Calculated properties

zircon-type ZrSiO4, vacancy-fluorine pair (VO–FO), charge 0, spin 1/2, about Cs symmetry, nucleus: Zr with 7 O at 2.08 to 2.29 Å and 1 F at 2.09 Å, 4.37 Å from the atom with the most spin
functional: PBEsol on HSE06 geometries
remark: hardly checked against measurements for such a metal; this charge is never the stable one; much of the isotropic part may be the PAW potential's error; the isotropic part is numerically unsure by about 3 MHz; the orbital term is left out, and may be large; the isotropic part lacks core polarization
⁹¹Zr isotropic hyperfine coupling constant: -10.1 MHz

m-ZrO2, yttrium-lanthanum pair (YZr–LaZr), charge -1, spin 1/2, about C1 symmetry, nucleus: Zr with 7 O at 2.04 to 2.34 Å, 4.02 Å from the atom with the most spin
functional: PBEsol on HSE06 geometries
remark: this charge is never the stable one; the isotropic part is numerically unsure by about 3 MHz; the isotropic part lacks core polarization
⁹¹Zr isotropic hyperfine coupling constant: -4.70 MHz

HfZrO4 (#7), lanthanum-aluminum pair (LaHf–AlHf), polar orthorhombic phase, Hf and Zr in alternate (001) planes, charge -1, spin 1/2, about C1 symmetry, nucleus: Zr with 7 O at 2.02 to 2.28 Å, 2.28 Å from the atom with the most spin
functional: PBEsol on HSE06 geometries
remark: this charge is never the stable one; the isotropic part is numerically unsure by about 3 MHz; the isotropic part lacks core polarization
⁹¹Zr isotropic hyperfine coupling constant: 5.08 MHz